Computed values

PdSeO$_4$ (palladium selenate) [C2/c, no. 15], electrons in the conduction band by HSE06 + SOC => highest power factor over relaxation time (300 K) 19 ×10¹⁰ W/(m K² s), highest power factor over relaxation time (600 K) 27 ×10¹⁰ W/(m K² s), highest power factor over relaxation time (900 K) 29 ×10¹⁰ W/(m K² s)
topaz (Al$_2$SiO$_4$F$_2$), valence-band holes by HSE06 + SOC => highest power factor over relaxation time (300 K) 8.1 ×10¹⁰ W/(m K² s), highest power factor over relaxation time (600 K) 18 ×10¹⁰ W/(m K² s), highest power factor over relaxation time (900 K) 24 ×10¹⁰ W/(m K² s)
orthorhombic antimony triselenide [Pnma, no. 62], valence-band holes by HSE06 + SOC => highest power factor over relaxation time (300 K) 11 ×10¹⁰ W/(m K² s), highest power factor over relaxation time (600 K) 20 ×10¹⁰ W/(m K² s), highest power factor over relaxation time (900 K) 31 ×10¹⁰ W/(m K² s)
CaO (quicklime), valence-band holes by HSE06 + SOC => highest power factor over relaxation time (300 K) 18 ×10¹⁰ W/(m K² s), highest power factor over relaxation time (600 K) 52 ×10¹⁰ W/(m K² s), highest power factor over relaxation time (900 K) 89 ×10¹⁰ W/(m K² s)